Simulation summary

formula & space group & case & functional & remark & result \\
\hline
Al₅CoCu₄(010) & C2/m & film thickness 6.0 Å & r²SCAN & - & N(E) within ~0.2 eV of EF 0.449 states/eV per atom \\
CoGa2 & Cmcm & (001) surface, 17.2 Å film & HISS & - & N(E) within ~0.2 eV of EF 0.256 states/eV per atom \\
AsAu₂Ba₂Sn(112̄0) & P6̄m2 & film thickness 9.2 Å & HSE & - & N(E) within ~0.2 eV of EF 0.545 states/eV per atom \\
CSi₄ & I4₁/amd & - & r²SCAN+D3(BJ)-ATM & - & N(E) within ~0.2 eV of EF 0.084 states/eV per atom \\
AuFeZn(001) & P4/nmm & film thickness 9.5 Å & HSE & - & N(E) within ~0.2 eV of EF 0.256 states/eV per atom; spin polarization P close to the Fermi level -22.25 %; largest local magnetic moment (spin contribution) 3.095 μ_B \\
Ag₄Ca₅Pd(110) & P4/mmm & film thickness 7.6 Å & HSE & - & N(E) within ~0.2 eV of EF 0.447 states/eV per atom \\
Ti3Cu & P4/mmm & (110) surface, 6.1 Å film & GGA-PBEsol & - & N(E) within ~0.2 eV of EF 1.730 states/eV per atom \\
Al₅Ni₂Pt₂Rh & P4/mmm & - & r²SCAN+rVV10 & - & N(E) within ~0.2 eV of EF 0.350 states/eV per atom \\
Al₅Co(101̄0) & P3̄m1 & film thickness 12.1 Å & GGA-PBEsol & - & N(E) within ~0.2 eV of EF 0.593 states/eV per atom; spin polarization P close to the Fermi level -7.21 %; largest local magnetic moment (spin contribution) 0.741 μ_B \\
AlCo₃Hf₂(101̄0) & P6₃/mmc & film thickness 13.0 Å & SG4 & - & N(E) within ~0.2 eV of EF 0.948 states/eV per atom \\
BiPSc₂(112̄0) & R3m & film thickness 7.4 Å & r²SCAN & - & N(E) within ~0.2 eV of EF 0.574 states/eV per atom \\
Ir₅ScTi₄(101) & P4/mmm & film thickness 8.7 Å & HSE & doubtful & N(E) within ~0.2 eV of EF 0.386 states/eV per atom \\
Al₃Cu₄(112̄0) & R3m & film thickness 6.8 Å & GGA-PBEsol & - & N(E) within ~0.2 eV of EF 0.321 states/eV per atom \\
GaNi₂Sc₃(110) & P4/mmm & film thickness 4.5 Å & r²SCAN & doubtful & N(E) within ~0.2 eV of EF 0.846 states/eV per atom \\
Co₄NiPd(112̄0) & P3m1 & film thickness 5.1 Å & r²SCAN & - & N(E) within ~0.2 eV of EF 0.837 states/eV per atom; largest local magnetic moment (spin contribution) 2.154 μ_B \\
Bi₃Sr₂ & Immm & - & HSE12s & - & N(E) within ~0.2 eV of EF 0.401 states/eV per atom \\